{"formula": "amorphous carbon hydrogenated to 36 at.% H (model composition C₉₆H₅₄)", "case": "one Cl2 molecule, at one cell's lowest site, centred 1.14 Å from the nearest atom of the undisturbed glass, closest contact Cl to H 2.44 Å", "xc": "r²SCAN+rVV10", "remark": "not checked against measurements; the glass is a bond-switching model; for the intact gas, which may also react with the glass", "solution energy (relative to the free gas, negative if bound) [eV]": 1.57, "ZPE term in the dissolution energy [eV]": 0.05}
{"formula": "interstitial Cu in OH-containing a-SiO₂ at one OH group per six Si", "case": "charge 0, mean over cells' lowest sites", "xc": "r²SCAN+rVV10 on r²SCAN geometries", "remark": "not checked against measurements; the glass is a bond-switching model", "solution energy with respect to elemental bulk Cu [eV]": 2.64, "E_sol (ref. free Cu atom) [eV]": -1.49}